Compound & Space group & System & Functional & Remark & Result & experiment \\
\hline
brucite MgH$_{2}$O$_{2}$ & #164 & applied [0001]–[1$\bar{1}$00] shear of +2.25% & rev-vdW-DF2 & doubtful; without LO-TO splitting & top zone-centre optical mode 3622 cm⁻¹ & unstrained MgH2O2 (brucite, P-3m1): highest zone-centre phonon 3698 cm⁻¹ (A2u O-H stretch, IR-active) \\
Fe1 H2 Mn1 O4 & #26 & - & SCAN & - & net magnetization 0.12 Bohr magnetons per atom & - \\
SbNb2AsO10 & Pm & +3.6% biaxial strain in the (001) plane, other dimensions held & r²SCAN & doubtful & electronic density of states near the Fermi level (within about 0.4 eV) 0.071 states/eV per atom; E$_{strain}$ 32.04 meV per atom & - \\
cubic perovskite PbSnO$_{3}$ & #221 & - & LAK & doubtful & directionally averaged hole effective mass (harmonic mean) 1.450 m_0 & - \\
CaSc2ZrO6 & I-42m & - & SevenNet-l3i5 (machine-learned potential) & without LO-TO splitting & top zone-centre optical mode 748 cm⁻¹ & - \\
B4PN3 & P-43m & - & PET-OMAD-S (machine-learned potential) & - & Voigt–Reuss–Hill shear modulus 238.6 GPa; aggregate Young's modulus Y (VRH) 557.4 GPa; elastic stiffness c11 533.1 GPa; elastic stiffness c12 153.7 GPa; elastic stiffness c44 278.1 GPa; Poisson's ratio (Hill) 0.168 & - \\
hexagonal close-packed La & - & initial structure: hcp & WC & - & electronic density of states near the Fermi level (within about 0.2 eV) 1.850 states/eV per atom; average Fermi velocity 3.552 10⁵ m/s & - \\
V3Fe3B & Fd-3m & - & GGA-PBE & - & volume 11.6 Å3/atom & - \\
Al2 Ga1 In1 O6 & #8 & ε$_{biax}$ = +1% in the (001) plane & HSE06@PBE & - & calculated band-gap energy 3.76 eV & - \\
C1 Si3 Ti5 & #193 & ε$_{biax}$ = +1.5% in the (0001) plane & CHGNet 0.3.0 (machine-learned potential) & - & volume 14.3 Å3/atom & - \\
O2 Zr1 & #137 & applied [001]–[100] shear of +1.5% & GW (G₀W₀@PBE) & - & calculated band-gap energy 5.47 eV & unstrained O2 Zr1 (tetragonal, P42/nmc): band gap 5.8 eV \\
O8 Si2 Sn1 Ti1 & #44 & - & GGA-PBE & - & volume 9.8 Å3/atom & - \\